According to r2SCAN+D3(BJ), HgNO3I [Pnma, No. 62] has a calculated largest energy gap near the Fermi level of 2.797 eV and a calculated ε(lowest unoccupied) − ε(highest occupied) of 2.797 eV.